Ca3AgIn [#63] by r2SCAN (remark: metallic, and in good metals electrons carry most of the heat) => Pugh's ratio B/G 1.74, speed of longitudinal sound waves 3.75 km s⁻¹, transverse acoustic velocity 2.14 km s⁻¹, average elastic wave velocity vm 2.38 km s⁻¹, ΘD 228 K, amorphous limit of the lattice thermal conductivity 0.46 W m-1 K-1
NiCu [Cm] by r2SCAN => number of 3d electrons per nickel atom in filled states 8.9, DOS-weighted average of E − EF over occupied Ni 3d states -1.80 eV, number of 3d electrons per copper atom in filled states 9.8, DOS-weighted average of E − EF over occupied Cu 3d states -2.96 eV
SrRh2Zn3 [#191] by r2SCAN => ε′(633 nm) -2.2, imaginary part of the dielectric function at 633 nm 13
Ti8MnSn2 [#71] by r2SCAN => number of 3d electrons per titanium atom in filled states 3.0, DOS-weighted average of E − EF over occupied Ti 3d states -1.54 eV, number of 3d electrons per manganese atom in filled states 6.0, DOS-weighted average of E − EF over occupied Mn 3d states -2.05 eV, number of 5s electrons per tin atom in filled states 1.4, DOS-weighted average of E − EF over occupied Sn 5s states -8.40 eV
Ag4Au3Ga2 [#12] by r2SCAN => unscreened Drude plasma energy 6.76 eV, smallest eigenvalue of the unscreened plasma frequency tensor 6.29 eV, plasmonic figure of merit −ε′/ε″ at 633 nm 1.4, opaque-surface solar absorptance α_sol 21 %, T_lum (film thickness 10 nm) 29 %, hyperbolic bandwidth 0.00 eV
Sc2GaSn [#11] by r2SCAN => ε2 at 0.5 eV excluding the intraband (Drude) term 32, ε2 at 0.75 eV excluding the intraband (Drude) term 30, ε2 at 1 eV excluding the intraband (Drude) term 18, ε2 at 1.25 eV excluding the intraband (Drude) term 14, ε2 at 1.5 eV excluding the intraband (Drude) term 14, ε2 at 2 eV excluding the intraband (Drude) term 15
Mg6PdAu [#139] by r2SCAN => average Bader volume of Mg 13.1 Å3, average Bader volume of Pd 37.2 Å3, average Bader volume of Au 38.2 Å3
Ti2VCo3 [#123] by r2SCAN => titanium 3d density of states at the Fermi energy per eV per titanium atom 0.51, vanadium 3d density of states at the Fermi energy per eV per vanadium atom 0.63, cobalt 3d density of states at the Fermi energy per eV per cobalt atom 0.16
BaCuZnSi2 [#119] by r2SCAN => L* 72, CIE 1976 a* coordinate -1, CIELAB yellow-blue coordinate b* -3, CIE 1976 a,b chroma 3
BaPtBi2 [#63] by r²SCAN+rVV10 => average Bader volume of Ba 29.0 Å3, average Bader volume of Pt 27.1 Å3, average Bader volume of Bi 33.0 Å3
ZrTi4Co5 [#123] by r2SCAN => ratio of absorption cross-section to particle volume for a small sphere suspended in water at wavelengths of 400 to 700 nm 8.4 μm²/μm³, ratio of absorption cross-section to particle volume for a small sphere suspended in water at wavelengths of 700 to 1350 nm 6.3 μm²/μm³
SrFeCr2O8 [C2/m] by r²SCAN+U shifted to the HSE06 gap => zero-frequency electronic refractive index 2.27, high-frequency dielectric constant 5.16, optical constant n at 589 nm 1.77, long-wavelength Δn 0.234, double refraction for 589 nm light 0.801, photon energy at which the direct absorption coefficient reaches 1 μm⁻¹ 1.47 eV
Tm3InN [#221] by r2SCAN => C11 209 GPa, C12 47.5 GPa, C44 75.3 GPa
Sc9HfIn2 [P4/mmm] by r2SCAN => number of 3d electrons per scandium atom in filled states 1.8, DOS-weighted average of E − EF over occupied Sc 3d states -0.99 eV, number of 5d electrons per hafnium atom in filled states 3.2, DOS-weighted average of E − EF over occupied Hf 5d states -0.90 eV, number of 5s electrons per indium atom in filled states 1.3, DOS-weighted average of E − EF over occupied In 5s states -5.83 eV
Sr6Bi2SbN [#14] by r²SCAN+rVV10 => electron band mass 0.14 m_e
RbScSe4 [#125] by r²SCAN+rVV10 => electron DOS effective mass 2.7 m_e, Nc at 300 K 1.1e+20 per cm³, spacing of the two lowest CBs 0.25 eV, hole eff. mass 0.44 m_e, mh* (DOS) 1.1 m_e, valence-band effective DOS at 300 K 2.9e+19 per cm³
Pt2GeSi [P21/m] by r2SCAN => ε′(633 nm) 8.4, imaginary part of the dielectric function at 633 nm 16
RbGd(NH2)4 [C2/c] by r2SCAN => T_MFA 5.1 K, θCW -5.0 K
Ca2PoI2 [P-3m1] by r²SCAN with spin–orbit coupling => valence-band spin splitting Δv 0.00 meV, spin-splitting parameter α of the valence band 0.00 eV Å, conduction-band spin splitting 0.00 meV, conduction-band spin-splitting constant α 0.00 eV Å
MgIn2Sn [P4/mmm] by r2SCAN => magnitude of the In quadrupole coupling constant 43.8 MHz, highest nuclear quadrupole resonance frequency of indium 7.28 MHz, principal EFG component Vzz at the Sn site 11.7 ×10²¹ V/m², Sn-site field-gradient asymmetry parameter 0.00
InO [#139] by r²SCAN with spin–orbit coupling => valence-band spin splitting Δv 0.00 meV, spin-splitting parameter α of the valence band 0.00 eV Å, conduction-band spin splitting 0.00 meV, conduction-band spin-splitting constant α 0.00 eV Å
La3ScMg [#12] by r2SCAN => logarithmic derivative of the magnetic moment with respect to volume 6.32, bulk modulus (K) 23.8 GPa
Zr5CuIn3 [P-62m] by r2SCAN => modulus of rigidity 50.5 GPa, Young modulus 131 GPa, ν 0.29, density 7.43 g cm⁻³, bulk modulus (K) 105 GPa, universal anisotropy index (5G_V/GR + KV/KR − 6) 0.23
K6PbO5 [#107] by r²SCAN shifted to the HSE06 gap => zero-frequency electronic refractive index 1.82, high-frequency dielectric constant 3.31, optical constant n at 589 nm 1.89, long-wavelength Δn 0.057, double refraction for 589 nm light 0.072, Abbe number (νd) 13
Sr2MnGaO5 [Ima2] by r²SCAN+U => C44 67.4 GPa, C55 66.6 GPa, C66 71.2 GPa
La2TiIr4Ge3 [#115] by r2SCAN => calculated E_gap with SO coupling 0.00 eV
Na4UPu3Se8 [#166] by r²SCAN+rVV10 => E_above_hull 0.0 meV atom⁻¹, cohesive energy 4.43 eV atom⁻¹, density 6.65 g cm⁻³, DFT+SOC formation energy -1.700 eV atom⁻¹
Ca3Sn2 [#96] by r2SCAN => average Bader volume of Ca 16.7 Å3, average Bader volume of Sn 50.6 Å3
Fr2ZrTe3O12 [#166] by r2SCAN => principal EFG component Vzz at the Fr site -3.83 ×10²¹ V/m², Fr-site field-gradient asymmetry parameter 0.00, principal EFG component Vzz at the Zr site -7.16 ×10²¹ V/m², Zr-site field-gradient asymmetry parameter 0.00, magnitude of the Zr quadrupole coupling constant 30.5 MHz, highest nuclear quadrupole resonance frequency of zirconium 9.14 MHz
La3Au2Zn4 [#12] by r2SCAN => ratio of absorption cross-section to particle volume for a small sphere suspended in water at wavelengths of 400 to 700 nm 29 μm²/μm³, ratio of absorption cross-section to particle volume for a small sphere suspended in water at wavelengths of 700 to 1350 nm 4.3 μm²/μm³
La2PdAg3 [Pmm2] by r2SCAN => hyperbolic bandwidth 0.00 eV, absorptive part ε2 of the interband dielectric function averaged from 800 to 2500 nm 35
Co3Ni2 [P4/mmm] by r2SCAN => spontaneous magnetization 1.53 T, Fermi-level spin polarization -61 % [observed: Ni0.4Co0.6 (alloy, fcc, Fm-3m): saturation magnetisation = 1.4 T]